{"compound": "Dy3GaS6 (dysprosium gallium sulfide)", "space_group": "Cmc21", "method": "r2SCAN", "shear modulus [GPa]": 34, "elastic modulus [GPa]": 87}
{"compound": "BaSb2O7B2", "space_group": "P63/m", "method": "r²SCAN+rVV10", "shear modulus [GPa]": 18, "elastic modulus [GPa]": 49}
{"compound": "SrGa2Se4 (strontium gallium selenide)", "space_group": "Cccm", "method": "r²SCAN+rVV10", "shear modulus [GPa]": 22, "elastic modulus [GPa]": 56}
{"compound": "BaSr2P2O8", "space_group": "R-3m", "method": "r2SCAN", "shear modulus [GPa]": 44, "elastic modulus [GPa]": 115}
{"compound": "NaCl-type BiLu", "method": "r²SCAN+rVV10", "shear modulus [GPa]": 41, "elastic modulus [GPa]": 101}
{"compound": "BiMnVO5 (bismuth manganese vanadium oxide)", "space_group": "P-1", "method": "r²SCAN+U", "shear modulus [GPa]": 30, "elastic modulus [GPa]": 76}
{"compound": "ScSe5 (scandium selenide)", "space_group": "Cmcm", "method": "LDA", "shear modulus [GPa]": 10, "elastic modulus [GPa]": 28}
{"compound": "Cu2CdSiSe4", "space_group": "Pmn21", "method": "r²SCAN+rVV10", "shear modulus [GPa]": 25, "elastic modulus [GPa]": 68}